Co8N (Fm-3m), (111) surface, 4.1 Å film by HSE06 hybrid DFT (remark: doubtful: the cells may be in different spin or electronic states, so their differences needn't come from the stated change) -> density of states within about 0.2 eV of the Fermi energy 0.211 states/eV per atom, electron spin polarization in an energy window around EF -57.77 %, max. atomic spin moment ms 2.192 μ_B
UReB4 (010) surface (Cmmm), slab thickness = 9.3 Å by GGA-PBEsol -> density of states within about 0.2 eV of the Fermi energy 0.727 states/eV per atom
stannite-type Cu2HgGeS4 by vdW-DF3-opt1 -> theoretical energy gap between occupied and unoccupied states 0.067 eV
Li4Sr4BiSb3 (I4mm) by HSE12 -> V/N 28 Å^3/atom